Calculated properties

We ran GGA-PBEsol on RuCo2Ni2Si10 in I4mm (-1.5% biaxial strain in the (001) plane) and found that its lattice constant a is 3.727 Å, its lattice constant c is 27.98 Å, its density is 5.273 g/cm³, its mean distance to the nearest neighbour is 2.302 Å, its shortest distance from Ni to its first shell of neighbours is 2.292 Å and its longest distance from Ni to its first shell of neighbours is 2.344 Å.
We ran CHGNet 0.3.0 (machine-learned potential) on γ-HMnO2 in P21/c (+2.25% shear strain between [100] and [010]) and found that its energy relative to the unstrained cell is 0.520 meV/atom and its shear stress is 0.834 GPa.
When Mn2Au in I4/mmm is calculated with DFT-LDA (remark: not the ground state), the net magnetic moment is 2.3 μB per atom.
When C3Si3N8 in Pm is calculated with rSCAN, the calculated smallest direct gap is 2.760 eV.
We ran PBE+D3(BJ) on Al2NP in P3m1 and found that its lowest optical phonon at the zone centre (negative if imaginary) is 143.1 cm⁻¹.
When L12-ordered NiPt3 is calculated with GGA-PBEsol, the density is 19.10 g/cm³, the mean distance to the nearest neighbour is 2.705 Å, the lattice constant a is 3.825 Å and the mean distance from the Ni site to its 12 nearest neighbours is 2.705 Å.
We ran GGA-PBEsol on ordered Hf0.5Zr0.5O2 in P21 and found that its lattice constant a is 5.026 Å, its lattice constant b is 5.047 Å, its lattice constant c is 5.232 Å, its density is 8.352 g/cm³, its mean distance to the nearest neighbour is 2.061 Å and its β of the conventional cell is 90.00 °.
When copper gallium disulfide in Pmn21 is calculated with GGA-PBE, the formation energy is -0.5 eV per atom.
When MgGa2PbO6 in R-3 (under an applied pressure of 3 GPa) is calculated with GGA-PBEsol, the hole mass (harmonic mean over directions) is 2.282 m_e.
When B1 silver(I) bromide (-0.5% isotropic strain within the (111) plane) is calculated with PW91, the lowest optical phonon at the zone centre (negative if imaginary) is 71.95 cm⁻¹.
When K2CuGaH6 in Fm-3m (under an applied pressure of 3 GPa) is calculated with GGA-PBEsol, the calculated band gap is 0.0 eV.
When Cd4HgS2Te3 in Cm (+1% isotropic strain within the (100) plane) is calculated with GGA-PBE, the energy relative to the unstrained cell is 1.021 meV/atom and the mean in-plane stress, positive in tension is 0.603 GPa.
We ran rVV10 on Sn2WMoS8 in Pmm2 (-4.5% isotropic strain within the (100) plane) and found that its calculated band gap is 0.0 eV.
When As2Te2S in R3m is calculated with PBE+D3(BJ) (remark: without LO-TO splitting), the highest zone-center phonon frequency is 230 cm⁻¹.
We ran DFT-LDA on InScN2 in P3m1 (P3m1 order with 12% unlike pairs) and found that its volume is 14 Å³ per atom.
We ran AM05 on bct Sn in I4/mmm and found that its density of states within about 0.2 eV of the Fermi level is 0.525 states/eV per atom and its mean Fermi velocity is 15.18 10⁵ m/s.